DFT results

[r²SCAN] Y5Ge2O12 (C2/m), -3.6% axial strain in the [100] direction: V/N = 13 Å^3/atom
[r2SCAN+D3(BJ)] SbPTe (P4/nmm): E_form = 0.3 eV/atom
[HSE] Hg3Zn2CdS3Se3 (Cm): theoretical minimum direct energy gap = 0.937 eV
[r2SCAN+SOC] Zn4Sb2S (I4/mmm): density of states within about 0.2 eV of the Fermi energy = 0.341 states/eV per atom
[WC] NiCu (C2): total magnetic moment per atom = 0.1 Bohr magnetons per atom
[r²SCAN] GeSi3 (P-4m2): V/N = 21 Å^3/atom
[r²SCAN] ordered Cs0.25Li0.75TaSe3 (Im-3): absorption edge at α = 10 μm⁻¹ = 0.177 eV, R at 589 nm = 51.27 %, RI at 589 nm = 3.313, k (589 nm) = 2.932, RI at 193 nm = 2.156, k (193 nm) = 1.096
[mBEEF] TaNi2 (Fd-3m): density of states within about 0.2 eV of the Fermi energy = 1.407 states/eV per atom